Computed values

When tetragonal SrRh2B2 (space group I4/mmm, tetragonal) is calculated with phonons alone in PBEsol, at 300 K, the 300 K mean free path of conduction electrons is 20.9 nm.
We ran phonons alone in PBEsol, at 300 K on SrAuSi (space group P-6m2) and found that its 300 K mean free path of conduction electrons is 6.2 nm.
When CsCl-type LuPd (space group Pm-3m, cubic) is calculated with phonons alone in PBEsol, at 300 K, the 300 K mean free path of conduction electrons is 10.6 nm.
We ran phonons alone in PBEsol, at 300 K on tetragonal Sc2H3 (space group P-4m2, tetragonal) and found that its 300 K mean free path of conduction electrons is 7.7 nm.
We ran phonons alone in PBEsol, at 300 K on tetragonal Ta5Mo2Re (space group P4mm, tetragonal) and found that its 300 K mean free path of conduction electrons is 11.9 nm.
When CeNi4Si (space group Cmmm) is calculated with phonons alone in PBEsol, at 300 K, the 300 K mean free path of conduction electrons is 6.1 nm.
When Ti3Mo2Zn (space group P-3m1) is calculated with phonons alone in PBEsol, at 300 K, the 300 K mean free path of conduction electrons is 2.9 nm.
When tetragonal YSiH (space group I4_1/amd, tetragonal) is calculated with phonons alone in r2SCAN, at 300 K, the 300 K mean free path of conduction electrons is 10.7 nm.